Computed values

B4Fe2Mn [#71]
functional: r²SCAN
net magnetic moment: 0.00 μB per atom

O7Rb2Te3 [#2]
functional: r²SCAN
density: 4.74 g/cm³
cohesive energy: 3.69 eV/atom